Simulation summary

Calculations on monoclinic Ga₂SeS (P2/m) (+1% axial strain in the [010] direction) with DFT (PBEsol) yield a theoretical smallest direct gap of 1.510 eV. With HSE06 hybrid DFT, we obtain for tetragonal La₂CdZnP₂O₂ (P-4m2) (at the lattice parameters of La₂CdZnAs₂O₂) a theoretical smallest direct gap of 1.851 eV. With r2SCAN50, we obtain for monoclinic Hf₃PtS₂Se₆ (P2/m) (-0.5% axial strain in the [010] direction) a theoretical smallest direct gap of 3.132 eV. Calculations on Ba3GeS4 (P4/mmm) with HSE06 hybrid DFT yield a theoretical smallest direct gap of 1.929 eV and a median energy of the optical transitions of 5.133 eV.